Computed values

r2SCAN gives B on Sc's site in ScAl7N8 [Cm] (an ordered alloy) a boron displacement from the lattice site in the +1 charge state of 0.44 Å.